Formula, Case, Functional, Remark, Result
a-In–Ga–Zn–O with cation ratio In:Ga:Zn = 10:1:1, "O atom (neighbours In at 2.08 Å (which has 3 O), In at 2.12 Å (5 O), In at 2.26 Å (5 O), In at 2.52 Å (6 O); 2.87 Å from the defect) at an O vacancy (charge 0; the missing O was bonded to 4 In; nearest metals In at 1.4 Å, In at 2.1 Å, In at 2.2 Å, In at 2.5 Å and In at 3.8 Å), broadened by 1 eV, energy scale aligned to the experimental peak of ZnO", r2SCAN with a full core hole, such values missed their lab check; a learned potential made the glass; it may ionize in a larger cell, onset of the O K-edge absorption (where the cross-section reaches 0.25 Mb) 531.23 eV; centroid of the O K-edge absorption (over 528 to 548 eV) 537.98 eV; peak energy of the O K-edge absorption (1st of 4 peaks) 532.9 eV; peak energy of the O K-edge absorption (2nd of 4 peaks) 535.8 eV; peak energy of the O K-edge absorption (3rd of 4 peaks) 538.8 eV; peak energy of the O K-edge absorption (4th of 4 peaks) 543.6 eV
amorphous Ga₂O₃, "O atom (neighbours Ga at 1.79 Å (which has 4 O), Ga at 1.88 Å (5 O), Ga at 1.99 Å (5 O); 1.44 Å from the defect) at an O vacancy (charge +2; the missing O was bonded to 3 Ga; nearest metals Ga at 1.6 Å, Ga at 2.1 Å, Ga at 2.2 Å, Ga at 3.1 Å and Ga at 3.3 Å), broadened by 1 eV, energy scale aligned to the experimental peak of ZnO", r2SCAN with a full core hole, such values missed their lab check; a learned potential made the glass; includes a lasting rearrangement of the glass, onset of the O K-edge absorption (where the cross-section reaches 0.25 Mb) 533.03 eV; centroid of the O K-edge absorption (over 528 to 548 eV) 538.91 eV; peak energy of the O K-edge absorption (1st of 3 peaks) 534.9 eV; peak energy of the O K-edge absorption (2nd of 3 peaks) 541.3 eV; peak energy of the O K-edge absorption (3rd of 3 peaks) 545.8 eV
a-GaZnO (Ga:Zn = 2:1), "O atom (neighbours Ga at 1.81 Å (which has 4 O), Zn at 1.91 Å (4 O), Zn at 1.94 Å (4 O)), quenched structure 1, no defects, broadening of 1 eV, energy axis shifted so the ZnO peak matches experiment", r2SCAN with a full core hole, such values missed their lab check; a learned potential made the glass, onset of the O K-edge absorption (where the cross-section reaches 0.25 Mb) 532.44 eV; centroid of the O K-edge absorption (over 528 to 548 eV) 538.70 eV; peak energy of the O K-edge absorption (1st of 3 peaks) 534.9 eV; peak energy of the O K-edge absorption (2nd of 3 peaks) 536.9 eV; peak energy of the O K-edge absorption (3rd of 3 peaks) 545.8 eV
amorphous In-Zn oxide (In:Zn = 1:2), "O atom (neighbours In at 2.13 Å (which has 6 O), In at 2.17 Å (5 O), In at 2.27 Å (6 O), In at 2.27 Å (6 O)), defect-free, quenched sample 3, 1 eV broadening, energy scale calibrated to ZnO's measured peak", r2SCAN with a full core hole, such values missed their lab check; a learned potential made the glass, onset of the O K-edge absorption (where the cross-section reaches 0.25 Mb) 531.38 eV; centroid of the O K-edge absorption (over 528 to 548 eV) 538.25 eV; peak energy of the O K-edge absorption (1st of 3 peaks) 533.1 eV; peak energy of the O K-edge absorption (2nd of 3 peaks) 538.4 eV; peak energy of the O K-edge absorption (3rd of 3 peaks) 543.3 eV
a-InGaO (In:Ga = 2:1), "O atom (neighbours Ga at 1.82 Å (which has 4 O), Ga at 1.94 Å (5 O), In at 2.16 Å (6 O)), quenched structure 5, no defects, broadening of 1 eV, energy axis shifted so the ZnO peak matches experiment", LAK with a full core hole on r2SCAN geometries, such values missed their lab check; a learned potential made the glass, onset of the O K-edge absorption (where the cross-section reaches 0.25 Mb) 532.22 eV; centroid of the O K-edge absorption (over 528 to 548 eV) 538.72 eV; peak energy of the O K-edge absorption (1st of 3 peaks) 534.5 eV; peak energy of the O K-edge absorption (2nd of 3 peaks) 538.2 eV; peak energy of the O K-edge absorption (3rd of 3 peaks) 546.3 eV
a-InZnO (In:Zn = 5:1), "O atom (neighbours In at 2.16 Å (which has 5 O), In at 2.21 Å (6 O), In at 2.27 Å (6 O), In at 2.29 Å (6 O)), quenched structure 4, no defects, broadening of 1 eV, energy axis shifted so the ZnO peak matches experiment", r2SCAN with half a core hole, such values missed their lab check; a learned potential made the glass, onset of the O K-edge absorption (where the cross-section reaches 0.25 Mb) 531.33 eV; centroid of the O K-edge absorption (over 528 to 548 eV) 538.04 eV; peak energy of the O K-edge absorption (1st of 2 peaks) 533.8 eV; peak energy of the O K-edge absorption (2nd of 2 peaks) 537.9 eV
a-InGaO (In:Ga = 1:1), "O atom (neighbours Ga at 2.00 Å (which has 6 O), Ga at 2.01 Å (5 O), In at 2.09 Å (4 O), In at 2.36 Å (6 O)), quenched structure 6, no defects, broadening of 1 eV, energy axis shifted so the ZnO peak matches experiment", r2SCAN with half a core hole, such values missed their lab check; a learned potential made the glass, onset of the O K-edge absorption (where the cross-section reaches 0.25 Mb) 531.70 eV; centroid of the O K-edge absorption (over 528 to 548 eV) 538.65 eV; peak energy of the O K-edge absorption (1st of 3 peaks) 534.7 eV; peak energy of the O K-edge absorption (2nd of 3 peaks) 538.3 eV; peak energy of the O K-edge absorption (3rd of 3 peaks) 541.9 eV
a-In–Ga–Zn–O with cation ratio In:Ga:Zn = 1:4:1, "O atom (neighbours Ga at 1.84 Å (which has 4 O), Ga at 1.87 Å (4 O), Zn at 2.00 Å (4 O), In at 2.34 Å (5 O)), quenched structure 5, no defects, broadening of 1 eV, energy axis shifted so the ZnO peak matches experiment", LAK with a full core hole on r2SCAN geometries, such values missed their lab check; a learned potential made the glass, onset of the O K-edge absorption (where the cross-section reaches 0.25 Mb) 532.94 eV; centroid of the O K-edge absorption (over 528 to 548 eV) 538.90 eV; peak energy of the O K-edge absorption (1st of 3 peaks) 534.1 eV; peak energy of the O K-edge absorption (2nd of 3 peaks) 536.1 eV; peak energy of the O K-edge absorption (3rd of 3 peaks) 537.8 eV
a-In–Ga–Zn–O with cation ratio In:Ga:Zn = 2:3:1, "O atom (neighbours Zn at 2.03 Å (which has 5 O), In at 2.11 Å (6 O), In at 2.12 Å (5 O), In at 2.34 Å (6 O)), quenched structure 7, no defects, broadening of 1 eV, energy axis shifted so the ZnO peak matches experiment", r2SCAN with a full core hole, such values missed their lab check; a learned potential made the glass, onset of the O K-edge absorption (where the cross-section reaches 0.25 Mb) 531.61 eV; centroid of the O K-edge absorption (over 528 to 548 eV) 538.25 eV; peak energy of the O K-edge absorption (1st of 3 peaks) 533.2 eV; peak energy of the O K-edge absorption (2nd of 3 peaks) 538.3 eV; peak energy of the O K-edge absorption (3rd of 3 peaks) 545.1 eV
a-GaZnO (Ga:Zn = 1:2), "O atom (neighbours Zn at 1.94 Å (which has 3 O), Ga at 1.95 Å (4 O), Zn at 2.02 Å (4 O), Zn at 2.14 Å (5 O); 3.47 Å from the defect) at an O vacancy (charge +2; the missing O was bonded to 1 Ga and 3 Zn; nearest metals Zn at 2.3 Å, Zn at 2.4 Å, Zn at 2.7 Å, Ga at 3.0 Å and Ga at 3.5 Å), broadened by 1 eV, energy scale aligned to the experimental peak of ZnO", r2SCAN with half a core hole, such values missed their lab check; a learned potential made the glass, onset of the O K-edge absorption (where the cross-section reaches 0.25 Mb) 532.09 eV; centroid of the O K-edge absorption (over 528 to 548 eV) 538.85 eV; peak energy of the O K-edge absorption (1st of 4 peaks) 533.9 eV; peak energy of the O K-edge absorption (2nd of 4 peaks) 536.1 eV; peak energy of the O K-edge absorption (3rd of 4 peaks) 537.9 eV; peak energy of the O K-edge absorption (4th of 4 peaks) 545.6 eV
a-In–Ga–Zn–O with cation ratio In:Ga:Zn = 4:2:3, "O atom (of a hydroxyl; neighbours Zn at 1.97 Å (which has 4 O), In at 2.11 Å (5 O); H at 0.967 Å; 0.97 Å from the defect) at interstitial H (charge +1; as a hydroxyl; nearest metals Zn at 2.5 Å, In at 2.6 Å, Ga at 2.6 Å, In at 3.3 Å and Ga at 3.4 Å), broadened by 1 eV, energy scale aligned to the experimental peak of ZnO", r2SCAN with half a core hole, such values missed their lab check; a learned potential made the glass; includes a lasting rearrangement of the glass, onset of the O K-edge absorption (where the cross-section reaches 0.25 Mb) 533.40 eV; centroid of the O K-edge absorption (over 528 to 548 eV) 539.90 eV; peak energy of the O K-edge absorption (1st of 2 peaks) 537.9 eV; peak energy of the O K-edge absorption (2nd of 2 peaks) 542.5 eV
a-In–Ga–Zn–O with cation ratio In:Ga:Zn = 3:2:1, "O atom (neighbours Ga at 1.85 Å (which has 4 O), Ga at 1.93 Å (5 O), In at 2.17 Å (6 O)), quenched structure 7, no defects, broadening of 1 eV, energy axis shifted so the ZnO peak matches experiment", r2SCAN with half a core hole, such values missed their lab check; a learned potential made the glass, onset of the O K-edge absorption (where the cross-section reaches 0.25 Mb) 532.22 eV; centroid of the O K-edge absorption (over 528 to 548 eV) 539.01 eV; peak energy of the O K-edge absorption (1st of 3 peaks) 534.2 eV; peak energy of the O K-edge absorption (2nd of 3 peaks) 537.1 eV; peak energy of the O K-edge absorption (3rd of 3 peaks) 541.3 eV
a-In–Ga–Zn–O with cation ratio In:Ga:Zn = 2:1:1, "O atom (neighbours Ga at 1.94 Å (which has 5 O), Zn at 2.04 Å (4 O), Zn at 2.13 Å (4 O), In at 2.16 Å (4 O); 2.65 Å from the defect) at an O vacancy (charge 0; the missing O was bonded to 3 In and 1 Zn; nearest metals In at 1.8 Å, In at 2.0 Å, Zn at 2.1 Å, In at 2.6 Å and Ga at 3.3 Å), broadened by 1 eV, energy scale aligned to the experimental peak of ZnO", r2SCAN with a full core hole, such values missed their lab check; a learned potential made the glass, onset of the O K-edge absorption (where the cross-section reaches 0.25 Mb) 531.53 eV; centroid of the O K-edge absorption (over 528 to 548 eV) 538.68 eV; peak energy of the O K-edge absorption (1st of 4 peaks) 534.4 eV; peak energy of the O K-edge absorption (2nd of 4 peaks) 537.4 eV; peak energy of the O K-edge absorption (3rd of 4 peaks) 541.9 eV; peak energy of the O K-edge absorption (4th of 4 peaks) 544.7 eV
a-GaZnO (Ga:Zn = 1:1), "O atom (neighbours Ga at 1.82 Å (which has 3 O), Ga at 1.89 Å (4 O), Zn at 1.93 Å (3 O); 2.92 Å from the defect) at an O vacancy (charge +2; the missing O was bonded to 2 Ga and 2 Zn; nearest metals Ga at 2.5 Å, Zn at 2.6 Å, Zn at 3.0 Å, Ga at 3.1 Å and Zn at 3.1 Å), broadened by 1 eV, energy scale aligned to the experimental peak of ZnO", r2SCAN with a full core hole, such values missed their lab check; a learned potential made the glass, onset of the O K-edge absorption (where the cross-section reaches 0.25 Mb) 532.64 eV; centroid of the O K-edge absorption (over 528 to 548 eV) 538.80 eV; peak energy of the O K-edge absorption (1st of 2 peaks) 533.9 eV; peak energy of the O K-edge absorption (2nd of 2 peaks) 538.6 eV
a-In–Ga–Zn–O with cation ratio In:Ga:Zn = 2:1:3, "O atom (neighbours In at 2.04 Å (which has 4 O), In at 2.13 Å (5 O), In at 2.18 Å (6 O)), quenched structure 3, no defects, broadening of 1 eV, energy axis shifted so the ZnO peak matches experiment", r2SCAN with half a core hole, such values missed their lab check; a learned potential made the glass, onset of the O K-edge absorption (where the cross-section reaches 0.25 Mb) 530.71 eV; centroid of the O K-edge absorption (over 528 to 548 eV) 538.07 eV; peak energy of the O K-edge absorption (1st of 3 peaks) 532.0 eV; peak energy of the O K-edge absorption (2nd of 3 peaks) 534.4 eV; peak energy of the O K-edge absorption (3rd of 3 peaks) 538.0 eV
a-InGaO (In:Ga = 1:5), "O atom (of a hydroxyl; neighbours Ga at 1.87 Å (which has 4 O), In at 2.19 Å (5 O); H at 0.999 Å; 1.0 Å from the defect) at interstitial H (charge +1; as a hydroxyl; nearest metals Ga at 2.4 Å, In at 2.6 Å, Ga at 2.7 Å, Ga at 2.9 Å and Ga at 3.0 Å), broadened by 1 eV, energy scale aligned to the experimental peak of ZnO", r2SCAN with half a core hole, such values missed their lab check; a learned potential made the glass, onset of the O K-edge absorption (where the cross-section reaches 0.25 Mb) 533.66 eV; centroid of the O K-edge absorption (over 528 to 548 eV) 540.37 eV; peak energy of the O K-edge absorption (1st of 3 peaks) 535.8 eV; peak energy of the O K-edge absorption (2nd of 3 peaks) 541.0 eV; peak energy of the O K-edge absorption (3rd of 3 peaks) 546.0 eV
amorphous InGaZnO₄, "O atom (of a hydroxyl; neighbours Zn at 2.03 Å (which has 4 O), Zn at 2.07 Å (5 O), In at 2.35 Å (6 O); H at 0.970 Å; 0.97 Å from the defect) at interstitial H (charge +1; as a hydroxyl; nearest metals In at 2.5 Å, Zn at 2.5 Å, Zn at 2.5 Å, Ga at 2.8 Å and Zn at 3.1 Å), broadened by 1 eV, energy scale aligned to the experimental peak of ZnO", LAK with a full core hole on r2SCAN geometries, such values missed their lab check; a learned potential made the glass, onset of the O K-edge absorption (where the cross-section reaches 0.25 Mb) 533.56 eV; centroid of the O K-edge absorption (over 528 to 548 eV) 538.92 eV; peak energy of the O K-edge absorption (1st of 2 peaks) 536.1 eV; peak energy of the O K-edge absorption (2nd of 2 peaks) 540.3 eV
a-InZnO (In:Zn = 1:3), "O atom (neighbours Zn at 1.89 Å (which has 4 O), Zn at 1.93 Å (4 O), Zn at 2.09 Å (4 O), In at 2.11 Å (5 O)), quenched structure 6, no defects, broadening of 1 eV, energy axis shifted so the ZnO peak matches experiment", LAK with a full core hole on r2SCAN geometries, such values missed their lab check; a learned potential made the glass, onset of the O K-edge absorption (where the cross-section reaches 0.25 Mb) 531.85 eV; centroid of the O K-edge absorption (over 528 to 548 eV) 538.91 eV; peak energy of the O K-edge absorption (1st of 4 peaks) 533.9 eV; peak energy of the O K-edge absorption (2nd of 4 peaks) 537.3 eV; peak energy of the O K-edge absorption (3rd of 4 peaks) 539.0 eV; peak energy of the O K-edge absorption (4th of 4 peaks) 543.2 eV
a-In–Ga–Zn–O with cation ratio In:Ga:Zn = 2:1:2, "O atom (neighbours Ga at 1.87 Å (which has 4 O), In at 2.06 Å (4 O), In at 2.09 Å (5 O)), quenched structure 7, no defects, broadening of 1 eV, energy axis shifted so the ZnO peak matches experiment", LAK with a full core hole on r2SCAN geometries, such values missed their lab check; a learned potential made the glass, onset of the O K-edge absorption (where the cross-section reaches 0.25 Mb) 531.71 eV; centroid of the O K-edge absorption (over 528 to 548 eV) 538.45 eV; peak energy of the O K-edge absorption (1st of 4 peaks) 533.1 eV; peak energy of the O K-edge absorption (2nd of 4 peaks) 534.7 eV; peak energy of the O K-edge absorption (3rd of 4 peaks) 536.5 eV; peak energy of the O K-edge absorption (4th of 4 peaks) 539.1 eV
a-In–Ga–Zn–O with cation ratio In:Ga:Zn = 1:1:2, "O atom (neighbours Ga at 1.81 Å (which has 4 O), Zn at 1.95 Å (4 O), In at 2.05 Å (5 O)), quenched structure 6, no defects, broadening of 1 eV, energy axis shifted so the ZnO peak matches experiment", r2SCAN with half a core hole, such values missed their lab check; a learned potential made the glass, onset of the O K-edge absorption (where the cross-section reaches 0.25 Mb) 531.76 eV; centroid of the O K-edge absorption (over 528 to 548 eV) 539.32 eV; peak energy of the O K-edge absorption (1st of 3 peaks) 533.2 eV; peak energy of the O K-edge absorption (2nd of 3 peaks) 537.7 eV; peak energy of the O K-edge absorption (3rd of 3 peaks) 540.0 eV
a-InZnO (In:Zn = 1:5), "mean spectrum of 8 random O atoms, quenched structure 3, no defects, broadening of 1 eV, energy axis shifted so the ZnO peak matches experiment", LAK with a full core hole on r2SCAN geometries, such values missed their lab check; a learned potential made the glass, onset of the O K-edge absorption (where the cross-section reaches 0.25 Mb) 531.82 eV; centroid of the O K-edge absorption (over 528 to 548 eV) 538.57 eV; peak energy of the O K-edge absorption (1st of 2 peaks) 533.8 eV; peak energy of the O K-edge absorption (2nd of 2 peaks) 537.2 eV
a-In–Ga–Zn–O with cation ratio In:Ga:Zn = 5:1:6, "O atom (neighbours Zn at 1.98 Å (which has 5 O), Zn at 2.02 Å (4 O), In at 2.20 Å (6 O), In at 2.33 Å (5 O)), quenched structure 5, no defects, broadening of 1 eV, energy axis shifted so the ZnO peak matches experiment", r2SCAN with a full core hole, such values missed their lab check; a learned potential made the glass, onset of the O K-edge absorption (where the cross-section reaches 0.25 Mb) 531.99 eV; centroid of the O K-edge absorption (over 528 to 548 eV) 538.23 eV; peak energy of the O K-edge absorption (1st of 3 peaks) 533.9 eV; peak energy of the O K-edge absorption (2nd of 3 peaks) 538.7 eV; peak energy of the O K-edge absorption (3rd of 3 peaks) 542.2 eV
a-GaZnO (Ga:Zn = 5:1), "O atom (neighbours Ga at 1.79 Å (which has 4 O), Ga at 1.96 Å (5 O), Zn at 1.97 Å (4 O)), quenched structure 8, no defects, broadening of 1 eV, energy axis shifted so the ZnO peak matches experiment", r2SCAN with half a core hole, such values missed their lab check; a learned potential made the glass, onset of the O K-edge absorption (where the cross-section reaches 0.25 Mb) 532.53 eV; centroid of the O K-edge absorption (over 528 to 548 eV) 538.99 eV; peak energy of the O K-edge absorption (1st of 3 peaks) 535.5 eV; peak energy of the O K-edge absorption (2nd of 3 peaks) 538.6 eV; peak energy of the O K-edge absorption (3rd of 3 peaks) 541.6 eV
a-In–Ga–Zn–O with cation ratio In:Ga:Zn = 1:3:6, "O atom (neighbours Zn at 1.92 Å (which has 4 O), Zn at 1.92 Å (4 O), Zn at 1.96 Å (4 O), In at 2.15 Å (6 O); 2.64 Å from the defect) at an O vacancy (charge +2; the missing O was bonded to 1 Ga and 2 Zn; nearest metals Zn at 2.3 Å, Zn at 2.4 Å, Ga at 2.5 Å, Zn at 2.9 Å and Ga at 3.0 Å), broadened by 1 eV, energy scale aligned to the experimental peak of ZnO", LAK with a full core hole on r2SCAN geometries, such values missed their lab check; a learned potential made the glass, onset of the O K-edge absorption (where the cross-section reaches 0.25 Mb) 532.03 eV; centroid of the O K-edge absorption (over 528 to 548 eV) 538.62 eV; peak energy of the O K-edge absorption (1st of 3 peaks) 533.2 eV; peak energy of the O K-edge absorption (2nd of 3 peaks) 536.3 eV; peak energy of the O K-edge absorption (3rd of 3 peaks) 539.2 eV